First-principles data

Task: estimate the rev-vdW-DF2 result for interstitial N in the Cu(100) subsurface (most favorable subsurface site in the top 2.15 Å for the most weakly adsorbed atom at a coverage of 5.1 N atoms per nm² (3 per supercell), the rest left on the surface).
Answer: vibrational frequency of N in the fixed host (lowest of three modes) 362 cm⁻¹, vibrational frequency of N in the fixed host (middle of three modes) 445 cm⁻¹ and vibrational frequency of N in the fixed host (highest of three modes) 608 cm⁻¹